Calculated properties

Q: What does ωB97X-D3(BJ) give for gaseous WOF⁺ (triplet, cation of: fluorooxotungsten)?
A: The W-O distance is 1.641 Å, the W-F distance is 1.814 Å and the F-W-O angle is 112 degrees.

Q: What does RPBE//rev-vdW-DF2 give for the reaction Si3H8* + F* → SiH3SiH2SiH2* + HF* on Si-terminated NbSi2(10-12) (remark: a lower path, on which other bonds change too, may exist; only an estimate, as no saddle converged)?
A: The activation barrier from the separately adsorbed reactants is 1.58 eV.

Q: What does CCSD(T)//ωB97X-D3(BJ) give for the gas-phase dissociative ionization e⁻ + SnH2Br → SnHBr + H⁺ + 2 e⁻ (remark: not checked against measurements)?
A: The thermochemical threshold energy at 0 K is 15.16 eV.

Q: What does r²SCAN+rVV10 give for an isolated slab with 5 metal-atom layers built from bulk P42/nmc HfO<sub>2</sub> in the (101) orientation (O exchanged for NH on both surfaces at 2 per 45 Å² each, indexed to lattice parameters 3.6, 3.6 and 5.2 Å) (remark: not checked against measurements; it may have no barrier to the lower form; only metastable)?
A: The effective coordination number in cation layer 1 (counted from the surface, mean of both faces) is 6.3, the effective coordination number in cation layer 2 (counted from the surface, mean of both faces) is 7.1 and the effective coordination number in cation layer 3 (counted from the surface, mean of both faces) is 7.0.

Q: What does r²SCAN+rVV10 on rescaled r²SCAN geometries give for interstitial C in OsAl (Pm-3m) (under 1 bar each of CH4 and H2, if no compound forms) (remark: not checked against measurements)?
A: The log10 of the solubility in C atoms per host atom (100 °C) is -27.2, the log10 of the solubility in C atoms per host atom (400 °C) is -12.7 and the log10 of the solubility in C atoms per host atom (800 °C) is -5.8.

Q: What does r2SCAN give for an O atom (neighbours Ga at 1.89 Å (which has 4 O), Zn at 2.03 Å (4 O), Ga at 2.15 Å (5 O), In at 2.17 Å (5 O)) in amorphous In-Ga-Zn oxide (In:Ga:Zn = 1:1:4) (defect-free, quenched sample 3) (remark: not checked against measurements; a learned potential made the glass)?
A: The initial-state O 1s binding-energy shift (relative to its element's mean in the defect-free film) is 0.27 eV.

Task: estimate the ωB97X-D3(BJ) result for gaseous ZrCp(NH2)2⁺ (singlet, cation of: diamido(cyclopentadienyl)zirconium).
Answer: shortest Zr-C distance (center to ligand) 2.450 Å, longest Zr-C distance (center to ligand) 2.478 Å, Zr-N distance (center to ligand) 1.998 Å, Cp-Zr-N angle 117 degrees and N-Zr-N angle 114 degrees

Q: What does RPBE//r²SCAN+rVV10 give for the removal of one surface atom as CuBr2(g) on Cu(111) surface carrying 4.6 adsorbed bromine atoms per nm², with no termination before adsorption (0.66 nm² supercell) (remark: not checked against measurements; an upper bound)?
A: The removal energy (at the easiest site found, with any ligands taken from the surface) is 2.98 eV.

Q: What does PBE0-D3(BJ) on r²SCAN+rVV10 geometries give for the reaction Si-H + HF → Si-F + H2 of one molecule with one Si-H bond in hydrogenated amorphous silicon carbonitride (SiCN:H) with 39% H (modelled as Si36N22C28H54) (at one 1.49 Å bond picked as typical, with the attacked Si bonded to 1 H and 3 C, and the leaving H to 1 Si) (remark: not checked against measurements; the glass is a bond-switching model)?
A: The energy of the molecule beside the bond before it reacts (relative to the free gas and the empty glass) is -0.34 eV.

Task: estimate the r2SCAN result for an O atom (bonded to 2 Ga and 1 Zn; 3.22 Å from the defect) at interstitial H (charge -1; as H on metal; nearest metals In at 1.8 Å, In at 2.3 Å, Ga at 3.2 Å, Zn at 3.5 Å and Ga at 3.5 Å) in low-density amorphous InGaZnO<sub>4</sub> (5.53 g/cm³) (remark: not checked against measurements; a learned potential made the glass; usually not the lowest form at this charge; without the cell's charged background, about 0.2 eV higher per unit of positive charge; with the core hole its sign may differ).
Answer: initial-state O 1s binding-energy shift (relative to its element's mean in the defect-free film) 0.00 eV and initial-state O 1s binding-energy shift (relative to the same atom without the defect) -0.09 eV

Q: What does r²SCAN on r²SCAN+rVV10 geometries give for an N atom (in Cl4H5HfN3Ta; bonded to 2 H, Ta and Hf) of the adsorbed product of the step Hf-N-H* + TaCl5 → Hf-N-TaCl4* + HCl (earlier: HfCl4 binds at N-H and loses Cl as HCl, then NH3 replaces the grafted group's Cl with NH2, releasing HCl (three times)) on β-Si3N4(0001) with 6.0 NH2 and 6.0 NH per nm² (coverage 0.67 per nm²) (remark: the product may have lower forms)?
A: The Bader charge of N (ground state) is -1.43 e, the Bader charge of N (with the core hole, counting its charge) is -1.31 e and the adsorbate's gain of Bader electrons with the core hole (which overstates the charge transfer) is 0.19.

Q: What does HSE06 on r²SCAN+rVV10 geometries give for Gd,Sc-codoped polar orthorhombic (Pca2_1) ZrO<sub>2</sub> with Gd on 6.25% and Sc on 6.25% of the cation sites and compensating vacancies on 3.12% of the O sites (zero stress, single Zr<sub>28</sub>Gd<sub>2</sub>Sc<sub>2</sub>O<sub>62</sub> SQS, homogeneous polarization switching via the tetragonal phase) (remark: not checked against measurements; a more distorted form of the stress-free polar phase is lower; the tetragonal structure is distorted; the reversed state isn't stable)?
A: The barrier to reach the tetragonal phase is 22.5 meV per formula unit.

Task: estimate the r²SCAN ΔSCF on r²SCAN+rVV10 geometries result for a surface Ru atom (bonded to 6 Al and 4 Ru, and to N and Al of the adsorbate; 0.2 Å above the adsorbate-free surface's top heavy atom; one of 2 alike) beside intact adsorbed Al(NMe2)3 on bare RuAl(110) (coverage 1.00 per nm²) (remark: its lab check passed, but had no case like this; its calibration, in a metal, may not carry over).
Answer: core-level Ru 3d5/2 binding energy (from the Fermi level, calibrated to one measured line) 278.95 eV

Task: estimate the r2SCAN result for an O atom (bonded to 2 Ga and 2 Zn; 3.80 Å from the defect) at interstitial H (charge -1; as H on metal; nearest metals In at 1.8 Å, Zn at 2.2 Å, Zn at 2.9 Å, Zn at 2.9 Å and Ga at 3.1 Å) in amorphous InGaZnO_x (In/Ga/Zn molar ratio 1/3/2) (remark: not checked against measurements; a learned potential made the glass; usually not the lowest form at this charge; includes a lasting rearrangement of the glass; without the cell's charged background, about 0.2 eV higher per unit of positive charge; with the core hole its sign may differ).
Answer: initial-state O 1s binding-energy shift (relative to its element's mean in the defect-free film) 0.48 eV and initial-state O 1s binding-energy shift (relative to the same atom without the defect) -0.14 eV

Task: estimate the RPBE result for the 32° (-3 -2 3)/(-1 -3 8) asymmetric grain boundary in θ-CuAl<sub>2</sub> (remark: not checked against measurements; sensitive to the k-points).
Answer: grain boundary energy 0.39 J/m²

Task: estimate the ωB97M-V//PBE0-D3(BJ) result for gaseous Ru(guan)2 (guan: N,N'-diisopropyl-2-dimethylamidoguanidinato).
Answer: ground-state spin multiplicity 3

Q: What does r²SCAN+rVV10//rev-vdW-DF2 give for C2H4 adsorbed on Ir(111) (remark: the same calculation in rev-vdW-DF2 missed its lab check)?
A: The adsorption energy (negative if bound) is -1.60 eV and the formation energy (against CH4(g) and H2(g)) is 1.02 eV.

Q: What does r²SCAN+rVV10 give for the band of the bend of SiH bonded to three Si (4 modes per cell) at the reacting site before the step H* + H* → H2(g) (at the two atoms of one dimer (Si-H and Si-H)) on otherwise clean Si(001)-(2×1) surface (2.4 nm² surface cell)?
A: The harmonic wavenumber of the band's lowest mode is 594 cm-1 and the harmonic wavenumber of the band's highest mode is 627 cm-1.

Q: What does optB88-vdW//rev-vdW-DF2 give for CCCHCO on Si-terminated CoSi<sub>2</sub>(111) (remark: the same calculation in rev-vdW-DF2 missed its lab check)?
A: The formation energy (against CH4(g), H2O(g) and H2(g)) is 6.50 eV.

Task: estimate the r²SCAN ΔSCF result for a Ga atom (neighbours O at 1.81, 1.86 and 1.97 Å; H at 1.56 Å; nearest metal Zn at 2.87 Å; 1.56 Å from the defect) at an O vacancy holding two H (charge 0; as two H on metals; the missing O was bonded to 2 Ga and 1 Zn; nearest metals Ga at 1.9 Å, Zn at 1.9 Å, Ga at 2.2 Å, Ga at 2.8 Å and In at 3.6 Å) in amorphous InGaZnO_x (In/Ga/Zn molar ratio 2/1/1) (remark: not checked against measurements; a learned potential made the glass; includes a lasting rearrangement of the glass).
Answer: core-level Ga 2p binding-energy shift (relative to its element's mean in the defect-free film) 0.28 eV

Task: estimate the DD-PBE0 on r²SCAN+rVV10 geometries result for perovskite-phase SrTiO<sub>3</sub> with Ca occupying 4 of the Sr sites in 8 formula units (one quasi-random cell, (001) film at -2% biaxial strain, space group P42mc) (remark: not checked against measurements; for one orientation of the dopants).
Answer: calculated band gap 3.77 eV

Task: estimate the LAK on r²SCAN geometries result for an O atom (bonded to 3 Ga; 3.49 Å from the defect) at interstitial H (charge -1; as a hydroxyl; nearest metals Ga at 2.2 Å, Ga at 2.7 Å, Ga at 3.0 Å, Ga at 3.2 Å and Ga at 3.3 Å) in amorphous Ga<sub>2</sub>O<sub>3</sub> (remark: such values missed their lab check; a learned potential made the glass; metals trap two of the electrons, and in HSE06 such forms are almost never as stable as charge +1; includes a lasting rearrangement of the glass).
Answer: quadrupole coupling C_Q of ¹⁷O 6.45 MHz

Q: What does PBE0-D3(BJ)//ωB97X-D3(BJ) give for the gas-phase ion-pair dissociation e⁻ + CH<sub>3</sub>Cl → CH<sub>3</sub>⁺ + Cl⁻ + e⁻ (remark: not checked against measurements)?
A: The thermochemical threshold energy at 0 K is 10.01 eV.

Q: What does rev-vdW-DF2 on r²SCAN+rVV10 geometries give for one CO2 molecule in methyl-terminated OSG (SiCOH) with Me/Si ≈ 0.67 (Si<sub>27</sub>C<sub>18</sub>O<sub>45</sub>H<sub>54</sub> cell) (remark: not checked against measurements; the glass is a bond-switching model)?
A: The solution energy at the lowest site (from the free gas, negative if bound, median over 5 cells) is -0.28 eV.

Q: What does HSE06 + a hydrogenic model with r²SCAN's band mass give for the B<sub>i</sub> defect in tetragonal BaTiO<sub>3</sub> (remark: the perfect host is probably unstable at 0 K; a lower state may be missing; the host's gap is unsure; this method missed its lab check)?
A: The transition level above valence band (+3/+2) is 3.37 eV, the transition level below conduction band (+3/+2) is 0.00 eV, the transition level above valence band (+2/+1) is 3.37 eV, the transition level below conduction band (+2/+1) is 0.00 eV, the transition level above valence band (+1/0) is 3.37 eV and the transition level below conduction band (+1/0) is 0.00 eV.

Q: What does scalar-relativistic MP2 give for an isolated pair of neutral Te and Bi atoms (lowest electronic state found, relative to the separate atoms) (remark: not checked against measurements; lacks spin-orbit coupling, which matters here)?
A: The interaction energy (2 Å apart) is 3.813 eV, the interaction energy (2.2 Å apart) is -0.343 eV and the interaction energy (2.4 Å apart) is -1.954 eV.

Task: estimate the RPBE ΔSCF on r²SCAN+rVV10 geometries result for a surface O atom (bonded to 3 Ti; accepting an H bond from N; 0.1 Å below the adsorbate-free surface's top heavy atom) beside reacted N2H4 (turned into H5N2 (with H from the slab, with no bond to the surface)) on TiN(111), with a full layer of O in the places of the next N, and H on one O in three (coverage 1.08 per nm²) (remark: its lab check passed, but had no case like this; an idealized termination; other products may be lower).
Answer: core-level O 1s binding energy (from the Fermi level, calibrated to one measured line) 530.23 eV

Q: What does transition-state theory on HSE06-D3(BJ)//r²SCAN+rVV10 give for MoCl5 adsorbed on a full inhibitor layer of acetic acid (bound by AcOH + OH* → C2H3O2* + H2O; 4.5 per nm²), less one molecule per cell, on hydroxylated ZrO<sub>2</sub>(-111) in the monoclinic phase, with 4.5 bridging OH/nm² (supercell area 1.33 nm², p<sub>gas</sub> = 10 Pa) (remark: not checked against measurements; with estimated vibrations)?
A: The log10 of the equilibrium fractional coverage by the intact molecule, ignoring reactions (400 °C) is -5.6.

Q: What does HISS give for self-trapped holes (a peroxide at charge +2) in amorphous Ga-Zn oxide (Ga:Zn = 5:1) (on atoms within a few Å of an O site at the top of the valence band, originally bonded to Ga at 1.88 Å, Ga at 1.91 Å, Zn at 1.92 Å) (remark: a learned potential made the glass; not checked against measurements, and a related check on crystals missed; a single hole may be bound too weakly; one site in one model)?
A: The effective correlation energy U is -1.09 eV.

Q: What does r²SCAN+rVV10//rev-vdW-DF2 give for the conversion of adsorbed CH<sub>2</sub>C(O)CHCO and adsorbed oxygen into adsorbed CHC(O)CHCO and adsorbed OH on Ru(10-11) (remark: not checked against measurements)?
A: The reaction energy (each species adsorbed separately) is 0.71 eV.

Q: What does r²SCAN-D4//ωB97X-D3(BJ) give for the gas-phase ion-pair dissociation e⁻ + CoCl(CO)<sub>3</sub> → Co(CO)<sub>3</sub>⁺ + Cl⁻ + e⁻ (remark: not checked against measurements; a ground state's spin is unsure)?
A: The thermochemical threshold energy at 0 K is 7.61 eV.

Task: estimate the r²SCAN + T-matrix and Boltzmann transport result for Te on P's site in zinc-blende InP (F-43m) (charge +1, no free-carrier scattering, 1e20 defects/cm³) (remark: this method missed its lab check on dopants that give free carriers; the defect's scattering is probably a little low).
Answer: lattice thermal conductivity at 300 K (free paths limited by boundaries to 20 nm) 3.92 W/(m K), lattice thermal conductivity at 300 K (free paths limited by boundaries to 100 nm) 8.59 W/(m K) and lattice thermal conductivity at 300 K (free paths limited by boundaries to 1000 nm) 15.9 W/(m K)